First-principles data

## F_O in low-density a-InGaZnO4 (5.24 g/cm³), in place of an O atom that had two Ga neighbors at 1.81 and 1.86 Å and one Zn neighbor at 2.00 Å
r2SCAN results
remark: a learned potential made the glass; not checked against measurements; one site in one model
Fermi level, counted upwards from the conduction band minimum, at which the ion takes two electrons and parts into a neutral O vacancy and a distant ion (charge +1): 0.59 eV

## F-for-O substitution in amorphous In-Ga oxide with 1 In to every 2 Ga, threefold O site in the pristine host, with Ga at 1.82 Å and In at 2.10 and 2.21 Å
DD-PBE0 results
remark: a learned potential made the glass; not checked against measurements; one site in one model
Fermi level, counted upwards from the conduction band minimum, at which the ion takes two electrons and parts into a neutral O vacancy and a distant ion (charge +1): 0.00 eV

## a-InGaZnO (In:Ga:Zn = 1:2:1) with one O atom replaced by F, in place of an O atom that had two Zn neighbors at 1.87 and 1.91 Å and one In neighbor at 1.99 Å
r2SCAN results
remark: a learned potential made the glass; not checked against measurements; one site in one model
Fermi level, counted upwards from the conduction band minimum, at which the ion takes two electrons and parts into a neutral O vacancy and a distant ion (charge +1): 0.33 eV

## a-InGaZnO (In:Ga:Zn = 5:1:3) with one O atom replaced by F, parent site O, CN = 4: Ga (1.88 Å), In (2.16, 2.18, 2.23 Å)
r2SCAN results
remark: a learned potential made the glass; not checked against measurements; one site in one model
Fermi level, counted upwards from the conduction band minimum, at which the ion takes two electrons and parts into a neutral O vacancy and a distant ion (charge +1): 1.23 eV

## Cl on O's site in amorphous In-Zn oxide (In:Zn = 1:2), at an O site originally bonded to Zn at 1.92 Å, Zn at 1.99 Å, Zn at 2.08 Å, In at 2.10 Å
HSE06 results
remark: a learned potential made the glass; not checked against measurements; one site in one model
Fermi level, counted upwards from the conduction band minimum, at which the ion takes two electrons and parts into a neutral O vacancy and a distant ion (charge +1): 0.57 eV

## a-InGaZnO (In:Ga:Zn = 1:4:1) with one O atom replaced by Cl, site: O, original neighbors: Zn 1.96 Å, Zn 1.98 Å, Ga 2.02 Å, In 2.17 Å
HISS results
remark: a learned potential made the glass; not checked against measurements; one site in one model
Fermi level, counted upwards from the conduction band minimum, at which the ion takes two electrons and parts into a neutral O vacancy and a distant ion (charge +1): 0.06 eV

## F on O's site in amorphous In-Zn oxide (In:Zn = 1:3), at an O site originally bonded to In at 2.08 Å, In at 2.11 Å, Zn at 2.15 Å, In at 2.35 Å
DD-PBE0 results
remark: a learned potential made the glass; not checked against measurements; one site in one model
Fermi level, counted upwards from the conduction band minimum, at which the ion takes two electrons and parts into a neutral O vacancy and a distant ion (charge +1): 0.27 eV